Calculated properties

crystal, symmetry, theory, result
monoclinic Sr2IrIn2, "C2/m, #12", DFT (r2SCAN), mass density 6.857 g/cc; average nearest-neighbor distance ⟨d_NN⟩ 2.933 Å; lattice parameter β (conventional cell) 114.2 deg; average distance d_avg from In to the 2 nearest atoms 2.794 Å
monoclinic La7YO12, "Pm, #6", hybrid DFT (HSE06), mass density 6.746 g/cc; average nearest-neighbor distance ⟨d_NN⟩ 2.381 Å; unit-cell edge length a 6.248 Å; lattice constant b 3.555 Å; cell parameter along the c axis 13.89 Å; lattice parameter β (conventional cell) 90.85 deg
triclinic Mg2AlGa3S4Se4, "P1, #1", hybrid DFT (HSE06), mass density 3.592 g/cc; average nearest-neighbor distance ⟨d_NN⟩ 2.341 Å; unit-cell edge length a 6.580 Å; lattice constant b 6.635 Å; cell parameter along the c axis 8.001 Å; average distance d_avg from Ga to the 4 nearest atoms 2.355 Å
orthorhombic HfZrIr2Sn2, "Pmn21, #31", DFT (r2SCAN), mass density 12.66 g/cc; average nearest-neighbor distance ⟨d_NN⟩ 2.724 Å; unit-cell edge length a 4.269 Å; lattice constant b 6.952 Å; cell parameter along the c axis 7.879 Å; average distance d_avg from Hf to the 8 nearest atoms 2.937 Å
Cu4Hg2Si2S4Te3Se, P1, hybrid DFT (HSE06), mass density 5.886 g/cc; average nearest-neighbor distance ⟨d_NN⟩ 2.332 Å; unit-cell edge length a 6.806 Å; lattice constant b 6.916 Å; cell parameter along the c axis 8.173 Å; average distance d_avg from Se to the 4 nearest atoms 2.513 Å
orthorhombic La3Rh2In2Ga, "Amm2, #38", DFT (PBEsol), mass density 7.971 g/cc; average nearest-neighbor distance ⟨d_NN⟩ 2.865 Å; unit-cell edge length a 3.981 Å; lattice constant b 12.75 Å; cell parameter along the c axis 7.567 Å; average distance d_avg from In to the 10 nearest atoms 3.223 Å
monoclinic VIr2Te4Se2, "Cm, #8", DFT (r2SCAN), mass density 8.674 g/cc; average nearest-neighbor distance ⟨d_NN⟩ 2.590 Å; unit-cell edge length a 19.57 Å; lattice constant b 3.970 Å; cell parameter along the c axis 5.447 Å; lattice parameter β (conventional cell) 93.09 deg
SrPbGeSe4, Ama2, DFT (r2SCAN), mass density 5.545 g/cc; average nearest-neighbor distance ⟨d_NN⟩ 2.547 Å; unit-cell edge length a 10.48 Å; lattice constant b 10.47 Å; cell parameter along the c axis 7.462 Å; average distance d_avg from Sr to the 8 nearest atoms 3.278 Å
orthorhombic Mn7As3P, "Amm2, #38", DFT (r2SCAN), mass density 6.824 g/cc; average nearest-neighbor distance ⟨d_NN⟩ 2.409 Å; unit-cell edge length a 3.459 Å; lattice constant b 7.131 Å; cell parameter along the c axis 12.63 Å; average distance d_avg from P to the 8 nearest atoms 2.477 Å
orthorhombic InGaSbBi, "I212121, #24", DFT (r2SCAN), mass density 6.374 g/cc; average nearest-neighbor distance ⟨d_NN⟩ 2.746 Å; unit-cell edge length a 6.439 Å; lattice constant b 6.440 Å; cell parameter along the c axis 12.95 Å; average distance d_avg from In to the 4 nearest atoms 2.858 Å
orthorhombic VMoSe3Te, "Imm2, #44", r²SCAN+D3(BJ), mass density 6.497 g/cc; average nearest-neighbor distance ⟨d_NN⟩ 2.542 Å; unit-cell edge length a 3.377 Å; lattice constant b 26.51 Å; cell parameter along the c axis 5.839 Å; average distance d_avg from V to the 6 nearest atoms 2.502 Å
orthorhombic TaTi4Tl3, "Cmmm, #65", DFT (PBEsol), mass density 11.19 g/cc; average nearest-neighbor distance ⟨d_NN⟩ 2.827 Å; unit-cell edge length a 6.492 Å; lattice constant b 9.553 Å; cell parameter along the c axis 4.717 Å; average distance d_avg from Ti to the 12 nearest atoms 3.019 Å
monoclinic BaGe3Te4, "Pm, #6", DFT (PBEsol), mass density 6.031 g/cc; average nearest-neighbor distance ⟨d_NN⟩ 2.818 Å; avg. NN distance (Te) 2.754 Å
orthorhombic BaPdSe2, "Cmcm, #63", DFT (r2SCAN), mass density 5.798 g/cc; average nearest-neighbor distance ⟨d_NN⟩ 2.688 Å; unit-cell edge length a 7.137 Å; lattice constant b 11.12 Å; cell parameter along the c axis 5.802 Å; average distance d_avg from Se to the 2 nearest atoms 2.491 Å
monoclinic AlInGa3P5, "Cm, #8", hybrid DFT (HSE06), mass density 3.926 g/cc; average nearest-neighbor distance ⟨d_NN⟩ 2.378 Å; unit-cell edge length a 6.793 Å; lattice constant b 19.66 Å; cell parameter along the c axis 6.794 Å; lattice parameter β (conventional cell) 109.4 deg
orthorhombic Ta2WPt, "Ama2, #40", DFT (r2SCAN), mass density 18.35 g/cc; average nearest-neighbor distance ⟨d_NN⟩ 2.619 Å; unit-cell edge length a 5.125 Å; lattice constant b 7.263 Å; cell parameter along the c axis 7.203 Å; average distance d_avg from W to the 14 nearest atoms 2.973 Å